PBEsol gives NaInSe2 (R-3m) (+3.6% biaxial strain in the (0001) plane) a computed direct band gap of 0.873 eV.